magnesium tin nitride (MgSnN2) (space group R-3m, rhombohedral) (type: chalcopyrite) was studied in the RPA on a second structure type (on r2SCAN's orbitals), where its relative energy ΔE of the chalcopyrite structure (RPA) equals -26 meV per atom and its absolute energy difference with respect to the chalcopyrite polymorph in the random-phase approximation equals 26 meV per atom.
Within the RPA on a second structure type (on r2SCAN's orbitals), MgCrN2 (space group R-3m, rhombohedral) (type: chalcopyrite) is found to have a relative energy ΔE of the chalcopyrite structure (RPA) of 121 meV per atom and an absolute energy difference with respect to the chalcopyrite polymorph in the random-phase approximation of 121 meV per atom.